Computed values

AlPt2 (Pnma, #62), +1.5% biaxial strain in the (100) plane by DFT-r2SCAN → lattice constant a 5.337 Å, lattice constant b 4.137 Å, lattice constant c 8.060 Å, density 15.57 g/cm³, mean distance to the nearest neighbour 2.546 Å, shortest distance from Al to its first shell of neighbours 2.546 Å